{"formula": "TiN", "sg": "Fm-3m, cubic", "case": "tungsten impurity atoms dissolved, chemical potentials bounded by the elemental phases or spontaneous vacancy formation, competing compounds not considered", "xc": "r2SCAN", "remark": "not checked against measurements", "Q_int (equilibrium, Ti-rich, from the most stable site) [eV]": 10.20, "Q_int (equilibrium, N-rich, from the most stable site) [eV]": 12.41}
{"formula": "amorphous HfO2 surface bearing 6.7 OH groups per nm²", "case": "reaction O-H* + HfCp2Me2 → O-Hf(C5H5)2Me* + CH4 (HfCp2Me2 = bis(cyclopentadienyl)dimethylhafnium) at a full inhibitor layer of bis(dimethylamino)dimethylsilane (bound by SiMe2(NMe2)2 + H* → SiC4H12N* + C2H7N; 1.7 per nm²), less one molecule per cell,, 1.19 nm² slab cell, gas phase at 10 Pa", "xc": "transition-state theory on optB88-vdW//r2SCAN+rVV10", "remark": "not checked against measurements; one patch of a glass that a learned potential made; with estimated vibrations", "Arrhenius activation energy of the reaction from the adsorbed state at 250 °C [eV]": 1.02, "log10 of the rate constant from the adsorbed state in s⁻¹ at 250 °C": 1.0, "decadic logarithm of the reverse reaction rate constant, k in s⁻¹, at 250 °C": -12.3, "EA (Arrhenius) for volatile product desorption at 250 °C [eV]": 0.20, "log10(k_des/s⁻¹) of the gaseous product at 250 °C": 11.1, "decadic logarithm of the reaction probability per incident molecule at 250 °C": -4.8}
{"formula": "Σ9(221)[1-10] STGB in an fcc copper bicrystal", "xc": "LAK + Landauer transport", "remark": "the same calculation in r2SCAN missed its lab check", "areal resistance [fΩ m²]": 0.253, "mean electron reflection probability [%]": 22.4, "specific Landauer conductance (per unit area) [×10¹⁵ S/m²]": 0.8836}
{"formula": "the reaction SiF* + H* → HF* + Si* on Co/Si-terminated CoSi(100)", "xc": "harmonic transition-state theory on r2SCAN+rVV10//rev-vdW-DF2", "remark": "the same calculation in rev-vdW-DF2 missed its lab check on barriers; the slab's lower magnetic state isn't used", "log10 of the forward rate constant in s⁻¹ at 200 °C, per site at unit coverages": -5.5, "log10 of the forward rate constant in s⁻¹ at 300 °C, per site at unit coverages": -2.2, "log10 of the forward rate constant in s⁻¹ at 400 °C, per site at unit coverages": 0.1, "log10 of the reverse rate constant in s⁻¹ at 300 °C, per site at unit coverages": 8.3}
{"formula": "non-crystalline In–Ga–Zn oxide with [In]:[Ga]:[Zn] = 1:4:1", "case": "O atom (bonded to 2 Ga and 1 Zn; 3.48 Å from the defect) at interstitial H (charge -1; as a hydroxyl; nearest metals Ga at 2.4 Å, Zn at 2.5 Å, Zn at 2.5 Å, Ga at 2.8 Å and In at 3.0 Å)", "xc": "r2SCAN", "remark": "such values missed their lab check; a learned potential made the glass; it may ionize in a larger cell; metals trap two of the electrons, and in HSE06 such forms are almost never as stable as charge +1", "oxygen-17 quadrupolar coupling C_Q [MHz]": 5.04, "electric-field-gradient (EFG) asymmetry η": 0.71}
{"formula": "In-Ga-O in the amorphous phase (In:Ga at. ratio 1:2)", "case": "Ga atom (bonded to 4 O at 1.81 to 1.89 Å) (the 3rd highest in coupling of 3 such), non-defective cell, melt-quench realization 2", "xc": "r2SCAN with semicore states", "remark": "such values missed their lab check; a learned potential made the glass", "⁷¹Ga QCC (C_Q) [MHz]": -25.1}
{"formula": "free-standing brookite TiO2 nanosheet with (100) faces and 3 cation layers", "case": "bare slab, Miller indices for a 9.2 × 5.4 × 5.1 Å cell", "xc": "one-shot HSE06 on r2SCAN+rVV10 orbitals and geometries", "remark": "not checked against measurements; one-shot gaps come out too wide in this compound; the k-mesh can miss a band edge", "electron affinity χ on the side with the higher vacuum level [eV]": 4.34, "lower-vacuum-level-side electron affinity [eV]": 4.16, "calculated bandgap energy (counting any surface states) [eV]": 4.73}
{"formula": "CH3 adsorbed on the Co/Si-terminated CoSi2(110) surface", "xc": "detailed balance with unit sticking on RPBE//rev-vdW-DF2", "remark": "the same calculation in rev-vdW-DF2 missed its lab check on binding energies", "log10 of the desorption rate constant in s⁻¹ at 200 °C": -1.6, "log10 of the desorption rate constant in s⁻¹ at 300 °C": 1.5, "log10 of the desorption rate constant in s⁻¹ at 400 °C": 3.6}
{"formula": "amorphous Al2O3 bearing 7.2 OH groups per square nanometer", "case": "F atom (bonded to B; accepting an H bond from O; one of 3 alike) of intact adsorbed BF3, θ = 0.90 nm⁻²", "xc": "PBEsol ΔSCF on r2SCAN+rVV10 geometries", "remark": "its lab check passed, but had no case like this; one small patch, and a learned potential made the glass; the surface is metastable, as it has a lower form; a bond of the surface opens", "F 1s XPS binding energy referred to the vacuum level of the surface before adsorption and calibrated to a single measured peak [eV]": 691.28}
{"formula": "a free-standing (-111) film of 6 cation layers cut from monoclinic (P21/c) HfO2", "case": "bare, doped with 1 Nb for Hf and 1 N for O per 44 Å² cell, dopants in the second cation layer", "xc": "r2SCAN on r2SCAN+rVV10 geometries", "remark": "the same calculation in r2SCAN+rVV10 missed its lab check", "segregation energy from the film's middle (negative if favorable) [eV per Nb]": -0.156}
{"formula": "reaction Ti(N(CH3)2)2Cl2(g) + 11/3 Al(CH3)3(g) + 9/2 H2(g) → Al3Ti(s) + 2/3 AlCl3(g) + 2 CH3NCH2(g) + 11 CH4(g)", "xc": "optB88-vdW//rev-vdW-DF2", "remark": "this method missed its lab check, putting depositions too far uphill", "E_elec(products) − E_elec(reactants) [eV]": -4.13, "reaction free energy at 200 °C with each gas at 1 bar [eV]": -5.26, "reaction free energy at 300 °C with each gas at 1 bar [eV]": -5.61, "reaction free energy at 400 °C with each gas at 1 bar [eV]": -5.93}
{"formula": "CH2* + O* -> CH* + OH* on Ir (111)", "xc": "harmonic transition-state theory on RPBE//rev-vdW-DF2", "log10 of the forward rate constant in s⁻¹ at 200 °C, per site at unit coverages": 1.2, "log10 of the forward rate constant in s⁻¹ at 300 °C, per site at unit coverages": 3.3, "log10 of the forward rate constant in s⁻¹ at 400 °C, per site at unit coverages": 4.8, "log10 of the reverse rate constant in s⁻¹ at 300 °C, per site at unit coverages": -0.7}
{"formula": "gaseous FeCp", "case": "name: (cyclopentadienyl)iron", "xc": "B2GP-PLYP-D3(BJ)//ωB97X-D3(BJ)", "remark": "a ground state's spin is unsure", "electronic energy gap (quartet minus sextet) [eV]": 0.15}
{"formula": "α-quartz SiO2", "sg": "P3221", "case": "B on Si's site next to B on Si's site, in its lowest form at each charge", "xc": "r2SCAN", "remark": "the supercell may bias an open shell's anisotropy; not checked against measurements", "strain derivative of the defect formation energy, dE_f/dε, for biaxial tension in the (001) plane, q = -1, EF at the VBM [meV/%]": 86, "dE_f/dε for uniaxial stress ∥ [100] (ε > 0 in tension, q = -1, EF = E_VBM, min. over orientations) [meV/%]": 21, "strain coefficient of the formation energy (tension positive) for uniaxial loading along [100] with free lateral relaxation, most positive over orientations, charge -1, Fermi level at EV [meV/%]": 50}
{"formula": "C", "sg": "Fd-3m", "case": "Cu on C's site, neutral, 3 unpaired electrons", "xc": "r2SCAN + T-matrix and Boltzmann transport", "remark": "this method missed its lab check; leaves out scattering by the defect's spin or reorientation; rough, as it's largely extrapolated to long waves", "κ_lat(300 K) at a defect concentration of 1×10²¹ cm⁻³ [W/m-K]": 170}
{"formula": "non-crystalline Si3N4 with 4.3 surface NH2 and 4.3 surface NH per square nanometer", "case": "reaction N-H* + Hf(OtBu)4 → N-Hf(OtBu)3* + tBuOH (Hf(OtBu)4 = tetrakis(tert-butoxo)hafnium) at a full inhibitor layer of butanal (bound by butanal → C4H8O*; 0.9 per nm²), 1.16 nm² slab cell, gas phase at 10 Pa", "xc": "transition-state theory on optB88-vdW//r2SCAN+rVV10", "remark": "not checked against measurements; an unconfirmed saddle; crowded by its periodic images; its edge-sharing tetrahedra may be unusually reactive; one patch of a glass that a learned potential made; the separated products may be too high; the slab has a lower form; with estimated vibrations", "log10 of the site-normalised net rate (s⁻¹) at 150 °C, parallel reactions not considered": 2.1, "log10 of the site-normalised net rate (s⁻¹) at 250 °C, parallel reactions not considered": 3.2, "log10 of the site-normalised net rate (s⁻¹) at 350 °C, parallel reactions not considered": 1.9}
{"formula": "4H-SiC", "sg": "P63mc, hexagonal", "case": "zinc-on-silicon substitution, Wyckoff 2b site, 4-fold coordinated by C, mean neighbour distance 1.89 Å", "xc": "r2SCAN", "remark": "the spin is unsure; this charge state isn't settled", "m_loc(Zn), q = 0, PAW-sphere projection [μB]": 0.16}
{"formula": "reaction GaCl(NH3)⁺(g) → Ga(NH3)⁺(g) + Cl(g)", "xc": "ωB97M-V//ωB97X-D3(BJ)", "remark": "not checked against measurements", "energy change on dissociation at 0 K [eV]": 1.59}
{"formula": "vacuum-separated ZrO2 (101) slab containing 6 cation planes and constructed from the tetragonal structure (space group P42/nmc)", "case": "indexed on a 3.6 × 3.6 × 5.2 Å cell, bare, doped with 1 Ti for Zr per 45 Å² cell, dopants in the middle layers", "xc": "r2SCAN+rVV10", "remark": "not checked against measurements", "energy of solution of rutile TiO2 with formation of monoclinic ZrO2 [eV per Ti]": 0.291, "magnitude of the change in the vacuum-level step ΔE_vac due to doping [eV]": 0.02}
{"formula": "amorphous Si-O-C network in which 9% of the atoms are C and none are H (model stoichiometry Si42C10O64)", "case": "reaction Si-O + H2 → Si-H + H-O of one molecule with one Si-O bond, one bond chosen for a low TS, 1.7 Å long, coordination 3 O + 1 C at the attacked Si and 2 Si at the leaving O, angle at that O 125°", "xc": "rev-vdW-DF2 on r2SCAN+rVV10 geometries", "remark": "barely checked against measurements; the glass is a bond-switching model; probably about 0.2 eV too low, to judge by coupled cluster on molecules", "barrier height ΔE‡ relative to the infinitely separated molecule and glass [eV]": 1.53, "activation energy relative to the molecule's lowest-energy state next to the bond [eV]": 1.68}
{"formula": "vacuum-separated ZrO2 (100) slab containing 8 cation planes and constructed from the tetragonal structure (space group P42/nmc)", "case": "indexed in a 3.6 × 3.6 × 5.2 Å basis, double-sided H2O adsorption, 1 per side per 37 Å² cell", "xc": "PBEsol on r2SCAN+rVV10 geometries", "remark": "not checked against measurements; it may have no barrier to the lower form; sensitive to the arrangement of H; only metastable", "magnitude of the vacuum-level offset between the two faces [eV]": 0.01}
{"formula": "bare Ru(0001) versus amorphous Si3N4 with 4.3 NH2 and 4.3 NH per nm²", "case": "initial uptake of tricarbonyl(2,3-dimethylbutadiene)ruthenium after the inhibitor aniline (100 Pa; a full layer wherever it stays), precursor at 10 Pa", "xc": "transition-state theory on optB88-vdW//r2SCAN+rVV10 (no better than guessing on published processes)", "remark": "r2SCAN+rVV10 missed its lab check on sticking probabilities; first steps on ideal surfaces, not a film's selectivity; one patch of a glass that a learned potential made; the slab has a lower form; this approach missed its lab check on selectivity; uptake on Ru(0001) may be too high", "log10 of the ratio of the uptake rate on Ru(0001) to that on Si3N4 at 150 °C": 14.2, "log10 of the ratio of the uptake rate on Ru(0001) to that on Si3N4 at 250 °C": 12.3, "log10 of the ratio of the uptake rate on Ru(0001) to that on Si3N4 at 350 °C": 11.0}
{"formula": "fluorinated monoclinic ZrO2(-111), with 18.0 F per nm²", "case": "reaction Zr* + 4 F* + 4 H2(g) → Zr vacancy + ZrH4(g) + 4 HF(g) at a top Zr atom (originally bonded to already come out onto the surface, 6.4 Å from its site, and has 6 F), in a rebuilt form of the surface, 1.33 nm² cell", "xc": "RPBE//r2SCAN+rVV10", "remark": "r2SCAN+rVV10 missed its lab check on which materials etch; the surface has many rebuilt forms, and lower ones may exist; the surface is metastable, as it has a lower form", "total reaction energy per atom removed [eV]": 10.02}
{"formula": "PtAl2", "sg": "Fm-3m, cubic", "case": "C bound to the Pt vacancy, C in 8-fold Al coordination", "xc": "RPBE on rescaled r2SCAN geometries", "remark": "not checked against measurements; a lower, broken-up form of the interstitial isn't counted", "Eb of interstitial C to the vacancy (no ZPE, Eb > 0 for attraction) [eV]": 2.40, "energy released when the vacancy captures an interstitial C atom (positive if exothermic, with r²SCAN zero-point correction) [eV]": 2.47}
{"formula": "amorphous InGaZnO4", "case": "In atom (bonded to 6 O; 3.93 Å from the defect) at an O vacancy (charge +2; the missing O was bonded to 2 In and 1 Ga; nearest metals In at 2.3 Å, In at 2.5 Å, Ga at 3.0 Å, In at 3.2 Å and Ga at 3.4 Å)", "xc": "r2SCAN", "remark": "such values missed their lab check, which had only other elements; a learned potential made the glass", "¹¹⁵In nuclear quadrupole coupling constant (C_Q) [MHz]": 185, "electric-field-gradient (EFG) asymmetry η": 0.14}
{"formula": "O at an interstitial site in amorphous In-Zn oxide (In:Zn = 2:1 at. ratio)", "case": "at a site where it relaxes in charge state 0 to a peroxide ion, with O–In bonds of 2.17 and 2.18 Å on one O and 2.14 and 2.26 Å on the other", "xc": "HISS", "remark": "a learned potential made the glass; not checked against measurements, and a related check on crystals missed; a single hole may be bound too weakly; one site in one model", "effective correlation energy U [eV]": -1.11}
{"formula": "reaction 2 PtCl2(CO)2(g) + 2 SiH2I2(g) → Pt2Si(s) + SiCl4(g) + 4 CO(g) + 2 H2(g) + 2 I2(g)", "xc": "rev-vdW-DF2", "remark": "this method missed its lab check, putting depositions too far uphill", "E_elec(products) − E_elec(reactants) [eV]": -0.42, "reaction free energy at 200 °C with each gas at 1 bar [eV]": -3.48, "reaction free energy at 300 °C with each gas at 1 bar [eV]": -4.06, "reaction free energy at 400 °C with each gas at 1 bar [eV]": -4.63}
{"formula": "reaction (MeCp)* + O* → cyclo[C(CH2)CHCHCHCH]* + OH* on Pt(111)", "xc": "harmonic transition-state theory on rev-vdW-DF2", "remark": "this method missed its lab check on barriers; the barrier may be too low, as DFT didn't follow the whole path", "log10 of the forward rate constant in s⁻¹ at 200 °C, per site at unit coverages": 4.9, "log10 of the forward rate constant in s⁻¹ at 300 °C, per site at unit coverages": 6.3, "log10 of the forward rate constant in s⁻¹ at 400 °C, per site at unit coverages": 7.2, "log10 of the reverse rate constant in s⁻¹ at 300 °C, per site at unit coverages": 3.5}
{"formula": "Al(Me-amd)I* → AlI* + Me-amd* on the Al/Ir-terminated IrAl(110) surface", "case": "Me-amd: N,N'-dimethylacetamidinate", "xc": "RPBE//rev-vdW-DF2", "remark": "DFT didn't follow the whole path", "activation energy from the adsorbed reactant [eV]": 0.80}
{"formula": "gaseous SiHClI", "case": "name: chloroiodosilyl radical", "xc": "ωB97M-V//ωB97X-D3(BJ)", "energy change of the cation on relaxation from the neutral geometry [eV]": -1.00, "energy of the relaxed anion relative to the anion at the neutral geometry [eV]": -0.90}
{"formula": "In-Zn-O in the amorphous phase (In:Zn at. ratio 1:5)", "case": "Zn atom (neighbours O at 1.97, 1.97, 1.99 and 2.02 Å; nearest metal Zn at 2.89 Å; 3.48 Å from the defect) at an O vacancy (charge +2; the missing O was bonded to 4 Zn; nearest metals Zn at 1.9 Å, Zn at 2.0 Å, Zn at 2.1 Å, Zn at 2.5 Å and Zn at 2.9 Å)", "xc": "HSE06 on r2SCAN geometries", "remark": "such values missed their lab check; a learned potential made the glass", "electric quadrupole interaction constant C_Q(⁶⁷Zn) [MHz]": -13.9, "electric-field-gradient (EFG) asymmetry η": 0.76}
{"formula": "H loss from cyclo[C(CC)CCC(CH2)CHCH]* to the surface, giving cyclo[C(CC)CCC(CH)CHCH]* + H*, on Ru(10-15)", "xc": "harmonic transition-state theory on r2SCAN+rVV10//rev-vdW-DF2", "remark": "the same calculation in rev-vdW-DF2 missed its lab check on barriers", "decadic logarithm of the forward rate coefficient in s⁻¹ at 200 °C": 6.0, "decadic logarithm of the forward rate coefficient in s⁻¹ at 300 °C": 7.3, "decadic logarithm of the forward rate coefficient in s⁻¹ at 400 °C": 8.1, "log10 of the reverse rate constant in s⁻¹ at 300 °C, per site at unit coverages": 7.9}